Simulation summary

lanthanum zirconium titanium oxide (La2ZrTiO7) [Imma, no. 74], neutral La(Zr) defect, 44-atom cell / GGA-PBEsol / net spin moment of the cell: 1 μB / largest spin moment on one atom: 0.150 μB
MnCoNi6 intermetallic [C2/m, no. 12], neutral Co(Mn) defect, 32-atom cell / HSE (remark: doubtful: the cells may be in different spin or electronic states, so their differences needn't come from the stated change) / net spin moment of the cell: 41.77 μB